Calculated properties

The vacancy–zirconium complex (V<sub>O</sub>–Zr<sub>Hf</sub>) in monoclinic HfO<sub>2</sub> (charge +1, spin 1/2, on the O site with 3 Hf at a mean 2.08 Å, about C1 symmetry, nucleus: O with 3 Hf at 2.04 to 2.17 Å, 3.73 Å from the atom with the most spin) was studied in r2SCAN on HSE06 geometries, where its C<sub>Q</sub>(¹⁷O) equals 1.03 MHz and its net unpaired spin inside the atomic Voronoi polyhedron equals 0.035 electrons.
Interstitial Mo in α-Al2O3 (R-3c) (charge +1, spin 1/2, about Ci symmetry, nucleus: O with 4 Al at 1.87 to 2.11 Å and 1 Mo at 2.14 Å, 2.14 Å from the atom with the most spin, mean of 2 alike) was studied in r2SCAN on HSE06 geometries, where its C<sub>Q</sub>(¹⁷O) equals 1.66 MHz and its net unpaired spin inside the atomic Voronoi polyhedron equals 0.019 electrons.